Computed values

compound; space group; method; zz component of the Sc electric-field-gradient tensor in its principal axis system [×10²¹ V/m²]; Sc-site field-gradient asymmetry parameter; magnitude of e²qQ/h at the Sc site [MHz]; highest-frequency Sc NQR line [MHz]
monoclinic Li3TbSc2Se6; No. 12; r2SCAN; -0.191; 0.43; 1.02; 0.214